PET-MAD-S 1.6 (machine-learned potential) run on rhombohedral Ba3Y4O9 in R3, #146, ε_biax = +1.2% in the (0001) plane (remark: doubtful) finished: volume = 17.4 Å³ per atom
DFT (r2SCAN) run on kesterite Ag2ZnSiS4 finished: volume = 20.7 Å³ per atom
DFT (PBEsol) run on tetragonal Ba3SnHf2O9 in P4/mmm, #123, P = 1.5 GPa finished: calculated smallest direct gap = 3.060 eV
hybrid DFT (HSE06) run on rhombohedral Cd2Zn2STe3 in R3m, #160 finished: calculated smallest direct gap = 0.944 eV, shear modulus (Hill average) = 17.16 GPa, Young's modulus (Hill average) = 45.70 GPa, elastic constant C11 = 66.40 GPa, elastic constant C12 = 34.08 GPa, elastic constant C13 = 29.98 GPa
DFT (PBEsol) run on hexagonal Hf2NbB6 in P6/mmm, #191 finished: energy of formation = -0.98 eV per atom
DFT (r2SCAN) run on Ru2Al2Co in R3m finished: density of states within about 0.2 eV of the Fermi level = 0.613 states/eV per atom, spin polarisation near the Fermi level = -2.02 %, largest spin moment on one atom = 1.632 μB
PET-MAD-S 1.6 (machine-learned potential) run on monoclinic AgBi2F8 in C2/m, #12, P = 5 GPa finished: volume = 12.4 Å³ per atom
DFT (PBEsol) run on monoclinic Mn2Au4Zn3 in C2/m, #12 finished: volume = 15.3 Å³ per atom
DFT (r2SCAN) run on tetragonal PdAl2Br4Cl2 in I4/mmm, #139, in the unit cell of PdTl2Br4Cl2 (remark: doubtful: the gap is so narrow that the bands may be crossed or inverted) finished: calculated smallest direct gap = 0.172 eV
hybrid DFT (HSE06) run on tetragonal W8Re in I4/mmm, #139 finished: volume = 15.7 Å³ per atom
DFT (r2SCAN) run on stannite Cu2CdSnTe4, +1% [110] uniaxial strain finished: lattice constant a = 6.287 Å, lattice constant c = 12.30 Å, density = 5.934 g/cm³, mean distance to the nearest neighbour = 2.648 Å, shortest distance from Te to its first shell of neighbours = 2.587 Å, longest distance from Te to its first shell of neighbours = 2.848 Å [measured: unstrained Cu2CdSnTe4 (tetragonal, I-42m): a = 6.198, c = 12.256 Å, density = 6.1318 g/cm³ (calculated from lattice parameters, X-ray diffraction)]
hybrid DFT (HSE06) run on orthorhombic Mg2IrRhZn4 in Amm2, #38 finished: density of states within about 0.2 eV of the Fermi level = 0.279 states/eV per atom
DFT (r2SCAN) run on trigonal Fe3CoPdMn in P3m1, #156, P = 5 GPa finished: lattice constant a = 4.096 Å, lattice constant c = 5.109 Å, density = 8.677 g/cm³, mean distance to the nearest neighbour = 2.451 Å, shortest distance from Mn to its first shell of neighbours = 2.516 Å, longest distance from Mn to its first shell of neighbours = 3.023 Å
SG4 run on CuAl6Sb2 in P-62m finished: energy of formation = 0.08 eV per atom
PET-OMat-S (machine-learned potential) run on SnMgSSe, freestanding sheet finished: lowest optical phonon at the zone centre (negative if imaginary) = 29.78 cm⁻¹
r2SCAN-L run on tetragonal Co3NiCu2 in P4mm, #99 (remark: doubtful: it includes the strain energy of another functional's geometry) finished: energy of formation = 0.07 eV per atom
GAM run on monoclinic C2F3N in P21/c, #14, P = 1.5 GPa (remark: doubtful) finished: mean electron mass = 3.11 electron masses
hybrid DFT (HSE06) run on PtWSe4 in R-3m (remark: doubtful: it includes the strain energy of another functional's geometry) finished: energy of formation = -0.32 eV per atom
hybrid DFT (HSE06) run on orthorhombic Cd3MnS3Se in Amm2, #38, ε_biax = -1% in the (001) plane finished: largest spin moment on one atom = 4.475 μB
DFT (r2SCAN) run on monoclinic TaNbVO6 in Cm, #8, parallel spins finished: net moment = 0.33 μB per atom
DFT (r2SCAN) run on monoclinic Ga3Al5PAs7 in Pm, #6 finished: volume = 22.5 Å³ per atom
DFT (r2SCAN) run on orthorhombic Au2CdGeS4 in Pmn21, #31, ε_biax = +0.8% in the (100) plane finished: longest distance from Cd to its first shell of neighbours = 2.998 Å, strain normal to the (100) plane = -0.519 %
DFT (PBEsol) run on Ni2CuIn4 in R-3m finished: density of states within about 0.2 eV of the Fermi level = 0.526 states/eV per atom, shear modulus (Hill average) = 24.41 GPa, Young's modulus (Hill average) = 67.17 GPa, elastic constant C11 = 117.5 GPa, elastic constant C12 = 77.60 GPa, elastic constant C13 = 78.74 GPa
TASK run on monoclinic Ta4Te5S3 in Cm, #8 finished: density of states within about 0.4 eV of the Fermi level = 0.509 states/eV per atom